Calculated properties

With r2SCAN+rVV10, we obtain for the band of the Hf-O stretch of O bonded to C and Hf (2 modes per cell) at the reacting site after the step O-H* + Hf(OMe)4 → O-Hf(OMe)3* + MeOH on SiO2(101) (α-cristobalite, 4.9 single silanols/nm²) (lateral cell size 1.6 nm²) (remark: the product may have lower forms; less sure, as it couples to atoms that were held) a contribution of the assigned motion to the band of 66 %.

With r2SCAN+rVV10, we obtain for the band of the rock of CH3 bonded to N (mixed with the antisymmetric N-C stretch of CH3 bonded to N; the 3rd highest in wavenumber of 3 such; one mode per cell) at the reacting site after the step Ge-H* + SiMe3(NMe2) → Ge-NMe2* + SiHMe3 on Ge(100)-(2×1) with the dangling bond of each dimer atom saturated by H (lateral cell size 1.3 nm²) (remark: the product may have lower forms) a contribution of the assigned motion to the band of 74 %.

Calculations on the band of the scissor of SiH2 bonded to two Si (mixed with the scissor of SiH2 bonded to Si; one mode per cell) at the reacting site after the step Si2H6(g) → Si2H5* + H* (at the two atoms of one dimer (bare Si and bare Si)) on clean Si(001)-(2×1) surface (lateral cell size 2.4 nm²) with r2SCAN+rVV10 (remark: the product may have lower forms) yield a contribution of the assigned motion to the band of 72 %.

With r2SCAN+rVV10, we obtain for the band of the rock of CH3 bonded to C (mixed with the C-C stretch of CH2 bonded to C and Si; skeletal bend at Si bonded to C, two Cl and N; the higher in wavenumber of 2 such; one mode per cell) at the reacting site after the step N-H* + Si(nPr)Cl3 → N-Si(nPr)Cl2* + HCl on β-Si3N4(0001) surface terminated with 6.0 NH2 and 6.0 NH per nm² (lateral cell size 1.5 nm²) (remark: the product may have lower forms) a contribution of the assigned motion to the band of 35 %.

Calculations on the band of the rock of CH2 bonded to C and S (mixed with the rock of CH3 bonded to C; one mode per cell) at the reacting site after the step EtSH → SEt* + H* (EtSH dissociates at a bond to H) on Ru(0001) with no preadsorbed species (lateral cell size 1.0 nm²) with r2SCAN+rVV10 (remark: the product may have lower forms) yield a contribution of the assigned motion to the band of 68 %.

With r2SCAN+rVV10, we obtain for the band of the bend of OH bonded to two Hf (mixed with the Hf-O stretch of OH bonded to two Hf; the 2nd highest in wavenumber of 3 such; one mode per cell) at the reacting site before the step O-HfCl3* + H2O → O-HfCl2(OH)* + HCl (earlier: HfCl4 binds at O-H and loses Cl as HCl) on OH-covered monoclinic HfO2(-111) (2.3 terminal OH nm⁻², 2.3 bridging OH nm⁻²) (lateral cell size 1.3 nm²) (remark: less sure, as it couples to atoms that were held) a contribution of the assigned motion to the band of 50 %.

Calculations on the band of the bend of OH bonded to two Al (mixed with the bend of OH bonded to two Al and Mo; the 2nd highest in wavenumber of 4 such; 5 modes per cell) at the reacting site after the step O-H* + O-MoF5* → (O)2MoF4* + HF (earlier: MoF6 binds at O-H and loses F as HF) on hydroxylated α-Al2O3(0001) slab bearing 15.3 bridging OH per square nanometer of surface (lateral cell size 1.4 nm²) with r2SCAN+rVV10 (remark: the product may have lower forms) yield a contribution of the assigned motion to the band of 78 %.